Computed values

Within PBEsol on HSE06 geometries, the iron–vacancy complex (Fe_Ga–V_N) in wurtzite GaN (charge +3, spin 5/2, about C3v symmetry, nucleus: Ga with 4 N at 1.91 to 2.00 Å and 1 Fe at 2.71 Å, 2.71 Å from the atom with the most spin, mean of 3 alike) (remark: the isotropic part lacks core polarization) is found to have a ⁶⁹Ga isotropic hyperfine coupling of 6.00 MHz and an anisotropic part (A∥ − a_iso)/2 of the ⁶⁹Ga hyperfine interaction of 1.33 MHz.